DFT results

Task: estimate the r²SCAN result for AsCa5P7 (Cm, No. 8).
Answer: wavenumber of the lowest-lying optical phonon at the Brillouin zone centre (negative if imaginary) 99.17 cm⁻¹, orientationally averaged electronic relative permittivity ε_r,∞ 8.530 and orientationally averaged refractive index in the long-wavelength limit 2.921

Q: What does r2SCAN+D3(BJ) give for HfPt2S8Zr (C2/m, No. 12)?
A: The computed energy gap is 0.8 eV.

Q: What does HSE06 give for La3S2Se (P-3m1, No. 164) (same cell size and shape as Y3SeS2)?
A: The electronic DOS in a window of about ±0.2 eV centered on the Fermi energy is 0.390 states/eV per atom.

Q: What does r²SCAN give for Mg2SSe (R-3m) (-3% biaxial strain in the (0001) plane)?
A: The strain energy per atom is 18.85 meV/atom and the half-trace of the in-plane stress tensor (compression negative) is -5.524 GPa.